Calculated properties

- cubic ordered In0.25Al0.75P (space group No. 215), O in an interstitial position, ordered alloy: r2SCAN (remark: this charge state isn't settled) Bader charge of the O atom (defect charge +2) -1.59 e
- Hf on W's site beside O on Se's site in free-standing monolayer 2H-WSe2: HSE06 (remark: such sites, shapes and spins missed their lab check) Bader charge of the O atom (charge -1) -1.22 e, net spin moment (charge -2) 0.0 μB, distance from the Hf atom to its nearest neighbour, O (charge -2) 2.11 Å, Bader charge of the Hf atom (charge -2) 1.96 e, distance from the O atom to its nearest neighbour, W (charge -2) 2.04 Å, Bader charge of the O atom (charge -2) -1.22 e